DFT results

## interstitial H in amorphous In-Ga-Zn oxide (In:Ga:Zn = 2:2:1), 168-atom sample no. 2
hybrid DFT (HSE06) results
remark: a learned potential made the glass; not checked against measurements; the RPA puts such levels lower in energy
depth of the (+1/-1) level below the conduction band edge with each charge state at its most stable site and only the hydride counted at -1: -0.78 eV
(+1/-1) charge transition level below the conduction band minimum, between the most stable site of each charge state: -0.63 eV

## amorphous Al2O3 with 7.2 OH per nm², reaction O-H* + Mo(NtBu)2(NMe2)2 → O-Mo(NtBu)2(NMe2)* + HNMe2 (Mo(NtBu)2(NMe2)2 = bis(tert-butylimido)bis(dimethylamido)molybdenum) at a full inhibitor layer of bis(dimethylamino)dimethylsilane (bound by SiMe2(NMe2)2 + H* → SiC4H12N* + C2H7N; 1.8 per nm²), less one molecule per cell,, 1.11 nm² cell
ωB97M-V//r2SCAN+rVV10 results
remark: not checked against measurements; one patch of a glass that a learned potential made; the slab has a lower form; the top may be a constrained point on the way into the layer
transition-state energy relative to the separated reactants: -0.74 eV
transition-state energy difference between the inhibited and uninhibited surfaces (inhibited − uninhibited, each at its best site): 0.50 eV